a regular C-C bond with added 2 F near the interface of SiO2 on the polar faces of 4H-SiC (model 4), 1.1 Å into the 4H-SiC from interface 1, the Si face, (0001), of 4H-SiC against SiO2 | HSE06 (remark: one site in one model; the defect moves or rebonds away from this site; not checked against measurements) | binding energy (positive if bound) relative to 2 separate atoms of interstitial F 7.2 Å into the 4H-SiC (Fermi level at the VBM of 4H-SiC) 4.52 eV | binding energy (positive if bound) relative to 2 separate atoms of interstitial F 7.2 Å into the 4H-SiC (Fermi level at mid-gap of 4H-SiC) 5.38 eV